PBEsol ΔSCF on r2SCAN+rVV10 geometries run on hydroxylated m-HfO₂(1̄11) slab with 2.3 singly coordinated and 2.3 bridge-bonded OH groups per nm² of surface, surface Hf atom (bonded to 6 O, and to Cl of the adsorbate; 1.7 Å below the adsorbate-free surface's top heavy atom) beside reacted SiH3Cl (split into SiH3 (on Hf and O) and Cl (on Hf)), coverage 0.76 per nm² (remark: its lab check passed, but had no case like this; other products may be lower; less sure for a transition metal in a compound) finished: Hf 4f7/2 chemical shift referenced to the substrate's own Hf 4f7/2 line = 0.09 eV